surface dissociation step CHNH* + * → CNH* + H* on Al/Ir-terminated IrAl(110) | harmonic transition-state theory on optB88-vdW//rev-vdW-DF2 (remark: the same calculation in rev-vdW-DF2 missed its lab check on barriers) | log10 of the rate constant of the forward reaction in s⁻¹ at 200 °C 2.4 | log10 of the rate constant of the forward reaction in s⁻¹ at 300 °C 4.3 | log10 of the rate constant of the forward reaction in s⁻¹ at 400 °C 5.7 | common logarithm of the rate constant of the back reaction in s⁻¹ per site, at 300 °C and unit coverages -1.1
gaseous YOCl, name: chlorooxoyttrium | binary-encounter-Bethe (BEB) theory on Hartree-Fock orbitals with an ωB97M-V threshold (remark: not checked against measurements; Hartree-Fock's electronic state may differ from DFT's) | electron-impact total ionization cross section (TICS) at 70 eV 9.80 Å² | electron-impact total ionization cross section (TICS) at 100 eV 9.51 Å² | electron-impact total ionization cross section (TICS) at 200 eV 7.55 Å² | electron-impact total ionization cross section (TICS) at 500 eV 4.44 Å² | electron-impact total ionization cross section (TICS) at 1000 eV 2.69 Å²
outward F diffusion step at the Al3Sc(111) surface terminated by Al and Sc, fluorine at 1.1 atoms/nm², resurfacing from the most favorable site at most 2.15 Å deep to the most favorable surface site | rev-vdW-DF2 (remark: not checked against measurements) | ZPE-uncorrected overall barrier 0.09 eV | zero-point energy (ZPE) contribution to the activation barrier -0.01 eV | attempt frequency ν_0 (T = 300 °C) 3.2e+12 s⁻¹
gas-phase dissociation InCl2(OMe) → InCl(OMe) + Cl | ωB97M-V//ωB97X-D3(BJ) (remark: not checked against measurements) | bond dissociation energy D_0 3.73 eV
SiH4 on the α-cristobalite SiO2(101) facet with 4.9 NH2 moieties per nm², molecularly adsorbed at 0.61 per nm² | r2SCAN+rVV10 (remark: the surface is metastable, as it has a lower form) | energy cost of deforming the surface to its adsorbed geometry 0.04 eV | molecular deformation energy on adsorption 0.01 eV | E_int between the deformed adsorbate and surface -0.28 eV | dispersion component of the adsorption energy from the nonlocal correlation functional -0.14 eV | ΔZPE_ads 0.04 eV | maximum adsorbate vibrational wavenumber (harmonic approximation) 2273 cm⁻¹
clean (100)-oriented TiN surface, reaction Mo(NtBu)2(NMe2)2 → Mo(NtBu)2(NMe2)* + NMe2* (Mo(NtBu)2(NMe2)2 = bis(tert-butylimido)bis(dimethylamido)molybdenum) at a full inhibitor layer of acetic acid (bound by AcOH → C2H3O2* + ½ H2; 5.6 per nm²), surface cell area 1.78 nm² | r2SCAN+rVV10 (remark: not checked against measurements; a higher saddle may lie on the way; a surface atom is drawn up, over an unknown barrier; from a constrained structure, not a true saddle; its electronic state is in doubt; the inhibitors move aside, over an unknown barrier) | activation energy E_a referenced to the adsorbed state 3.55 eV
interstitially incorporated Zn in amorphous SiO2, q = +2 e, Fermi level in mid-gap, arithmetic mean over the global-minimum sites of the cells | r2SCAN+rVV10 on r2SCAN geometries (remark: not checked against measurements; a learned potential made the glass) | formation energy in the Zn-rich limit (bulk Zn reference) 2.73 eV | incorporation energy relative to an isolated Zn atom 1.04 eV
OH-terminated 4H-SiC(0001) (one OH per surface Si atom), C atom (in C8H25HfN4; bonded to 3 H and N; one of 8 alike) of reacted Hf(NMe2)4 (turned into C8H25HfN4 (with H from the slab, on O)), coverage = 1.02/nm2 | PBEsol ΔSCF on r2SCAN+rVV10 geometries (remark: its lab check passed, but had no case like this; an idealized termination; other products may be lower) | C 1s BE (vs. E_vac of the adsorbate-free surface, one-point calibration to experiment) 290.45 eV | carbon 1s core-electron binding energy shift (ΔCEBE) from the same level in the substrate 2.59 eV